DFT results

| crystal | symmetry | system | method | N(E) within ~0.2 eV of EF [states/eV per atom] |
|---|---|---|---|---|
| orthorhombic NiSi | Pnma, orthorhombic | (100) facet, 5.2-Å-thick slab | DFT (LDA) | 0.709 |